DFT results

F on O's site in amorphous InGaZnO4 (cooled at 3 K/ps), at an O site originally bonded to Zn at 1.99 Å, In at 2.03 Å, In at 2.05 Å by r2SCAN (remark: a learned potential made the glass; not checked against measurements; one site in one model) => Fermi level, counted upwards from the conduction band minimum, at which the ion takes two electrons and parts into a neutral O vacancy and a distant ion (charge +1) 0.48 eV
Cl on O's site in amorphous In-Ga-Zn oxide (In:Ga:Zn = 5:1:3), at an O site originally bonded to Zn at 2.10 Å, In at 2.10 Å, In at 2.12 Å, In at 2.33 Å by HISS (remark: a learned potential made the glass; not checked against measurements; one site in one model; includes a lasting rearrangement of the glass) => Fermi level, counted upwards from the conduction band minimum, at which the ion takes two electrons and parts into a neutral O vacancy and a distant ion (charge +1) 0.70 eV
substitutional fluorine impurity (F_O) in an amorphous oxide of In and Zn in the atomic ratio 1:2, O site, originally CN = 4 with r(O–Zn) = 1.88, 1.92, 1.94, 2.12 Å by HSE06 (relaxed in HSE06) (remark: a learned potential made the glass; not checked against measurements; one site in one model) => Fermi level, counted upwards from the conduction band minimum, at which the ion takes two electrons and parts into a neutral O vacancy and a distant ion (charge +1) 0.66 eV
substitutional fluorine impurity (F_O) in an amorphous oxide of Ga and Zn in the atomic ratio 2:1, on a host O site, original nearest neighbours Ga (1.84 Å), Ga (1.88 Å) and Zn (1.96 Å) by r2SCAN (remark: a learned potential made the glass; not checked against measurements; one site in one model; includes a lasting rearrangement of the glass) => Fermi level, counted upwards from the conduction band minimum, at which the ion takes two electrons and parts into a neutral O vacancy and a distant ion (charge +1) 0.59 eV
substitutional chlorine impurity (Cl_O) in an amorphous oxide of In and Zn in the atomic ratio 2:1, average over sites by HISS (remark: a learned potential made the glass; not checked against measurements; the sites that gave a value needn't be typical; some of the neutral vacancies are shallow in r2SCAN, and may ionise in a larger cell) => Fermi level, counted upwards from the conduction band minimum, at which the ion takes two electrons and parts into a neutral O vacancy and a distant ion (charge +1) 0.56 eV
substitutional chlorine impurity (Cl_O) in an amorphous oxide of Ga and Zn in the atomic ratio 5:1, Ga–O bond distances of 1.87, 1.93 and 1.95 Å at this oxygen site before the defect is introduced by r2SCAN (remark: a learned potential made the glass; not checked against measurements; one site in one model; includes a lasting rearrangement of the glass) => Fermi level, counted upwards from the conduction band minimum, at which the ion takes two electrons and parts into a neutral O vacancy and a distant ion (charge +1) -0.12 eV
substitutional fluorine impurity (F_O) in an amorphous oxide of In and Zn in the atomic ratio 1:5, O site, originally CN = 4 with r(O–Zn) = 1.94, 1.94, 2.03, 2.14 Å by DD-PBE0 (remark: a learned potential made the glass; not checked against measurements; one site in one model) => Fermi level, counted upwards from the conduction band minimum, at which the ion takes two electrons and parts into a neutral O vacancy and a distant ion (charge +1) 0.45 eV
fluorine substituting for oxygen in amorphous indium gallium zinc oxide (In:Ga:Zn = 1:3:6), O site, originally CN = 4 with r(O–Zn) = 1.93, 1.98, 2.00, 2.11 Å by r2SCAN (remark: a learned potential made the glass; not checked against measurements; one site in one model) => Fermi level, counted upwards from the conduction band minimum, at which the ion takes two electrons and parts into a neutral O vacancy and a distant ion (charge +1) 0.66 eV
F on O's site in amorphous In-Ga oxide (In:Ga = 1:5), at an O site originally bonded to Ga at 1.91 Å, Ga at 2.06 Å, Ga at 2.07 Å, In at 2.33 Å by HSE06 (relaxed in HSE06) (remark: a learned potential made the glass; not checked against measurements; one site in one model) => Fermi level, counted upwards from the conduction band minimum, at which the ion takes two electrons and parts into a neutral O vacancy and a distant ion (charge +1) 0.54 eV
Cl on O's site in amorphous Ga-Zn oxide (Ga:Zn = 1:1), at an O site originally bonded to Ga at 1.84 Å, Ga at 1.89 Å, Zn at 1.91 Å by HSE06 (remark: a learned potential made the glass; not checked against measurements; one site in one model; includes a lasting rearrangement of the glass) => Fermi level, counted upwards from the conduction band minimum, at which the ion takes two electrons and parts into a neutral O vacancy and a distant ion (charge +1) 0.04 eV